DFT results

r2SCAN run on GdNiAl₄ in Cmcm finished: rigidity modulus = 66.0 GPa, Young's modulus (Y) = 162 GPa, Poisson's ratio (μ) = 0.22, ρ_calc = 5.22 g cm⁻³, modulus of hydrostatic compression = 97.0 GPa, elastic anisotropy index Aᵁ = 0.28
r2SCAN run on LaMg₂ in P6₃/mmc finished: volume-normalized absorption cross section of a small nanosphere in water (400–700 nm) = 25 μm²/μm³, volume-normalized absorption cross section of a small nanosphere in water (700–1350 nm) = 4.5 μm²/μm³